Computed values

According to r²SCAN+rVV10, tetrakis(tert-butoxo)hafnium adsorbed on amorphous HfO2 surface bearing 6.7 OH groups per nm² (lateral cell area: 2.39 nm²) (remark: one patch of a glass that a learned potential made) has a d_min(Hf_molecule–O_surface) of 2.16 Å, a d_min(O_molecule–Hf_surface) of 2.27 Å, a d_min(O_molecule–H_surface) of 1.61 Å, a maximum Hf-O bond elongation upon adsorption of 17 % and a Bader charge of the adsorbate of 0.02 e.
At the r²SCAN+rVV10 level, (cyclopentadienyl)tris(dimethylamido)hafnium adsorbed on model native oxide of W: a-WO3, 4.1 OH nm⁻² (lateral cell area: 1.46 nm²) (remark: one patch of a glass that a learned potential made) shows a d_min(Hf_molecule–O_surface) of 2.22 Å, a d_min(N_molecule–W_surface) of 2.15 Å, a maximum Hf-N bond elongation upon adsorption of 12 % and a Bader charge of the adsorbate of 0.34 e.